Q: What does ωB97M-V//ωB97X-D3(BJ) give for the gas-phase dissociation isoprene⁺ → CH3C(CH2)CHCH + H⁺ (parent molecule: 2-methyl-1,3-butadiene) (remark: not checked against measurements)?
A: The ΔE_diss(0 K) is 9.62 eV.